According to r2SCAN+rVV10, ordered Cs0.5Li0.5Cl [#115] has a volume of 27 A^3/atom.
According to r2SCAN+U, SrYMnFeO6 [#7] has a volume of 11 A^3/atom.
According to r2SCAN, KIrIn5 [#123] has an elastic shear modulus of 31 GPa and a tensile modulus of 77 GPa.
According to r2SCAN, CsAu2As [#141] has a volume of 40 A^3/atom.
According to PBE, B2O2S [#146] has a calculated VBM–CBM gap of 4.2 eV.
At the PBE level, layered LiRhO2 shows a magnetization M of 0.0 μB per atom.
At the r2SCAN level, EuMn2B6 [#71] shows a mass per unit volume of 6.44 g/cm3, a ΔE vs. competing phases of 0 meV/atom, a cohesive energy of 5.59 eV per atom and a DOS(EF) of 0.32 per eV per atom.
At the r2SCAN+rVV10 level, KCu2NbSe4 [#40] shows a mass per unit volume of 4.72 g/cm3, a ΔE vs. competing phases of -3 meV/atom and a cohesive energy of 4.18 eV per atom.